BiNbMg4N6 in Cm, monoclinic
functional: PBEsol
bulk modulus B_0: 116 GPa

Sc2SrO4 in P21/m, monoclinic
functional: PBEsol
bulk modulus B_0: 125 GPa

Ge3As4 in Fd-3m, cubic
functional: PET-OMat-S (machine-learned potential)
bulk modulus B_0: 56 GPa

ordered In0.375Ga0.625Se0.625S0.375 in P3m1, trigonal
functional: MACE-MPA-0+D3(BJ) (machine-learned potential)
bulk modulus B_0: 34 GPa

In3Tl2Br3I2 in C2/m, monoclinic
functional: PET-OMAD-S (machine-learned potential)
bulk modulus B_0: 16 GPa

ZnCaO2 in I41/amd, tetragonal
functional: SevenNet-0 (machine-learned potential)
bulk modulus B_0: 119 GPa

GaTi2C in R3m, rhombohedral
functional: PET-MAD-S 1.6 (machine-learned potential)
bulk modulus B_0: 136 GPa

ordered K0.25Na0.25Li0.5BeP in C2/m, monoclinic
functional: PET-OMAD-S+D3(BJ) (machine-learned potential)
bulk modulus B_0: 58 GPa